| Compound | Case | Theory | Remark | Grafting energy per molecule from the vapour onto the ungrafted surface (favourable when negative) [eV] |
|---|---|---|---|---|
| bare Cu(111) | ordered monolayer of the thiol C11H24OS (R-SH → RS* + ½ H2, R = 11-hydroxyundecyl), 4.55 molecules per nm², 1 per cell | r²SCAN+rVV10 on rev-vdW-DF2 geometries | not checked against measurements; without the metal adatoms that real thiolates bind | -2.28 |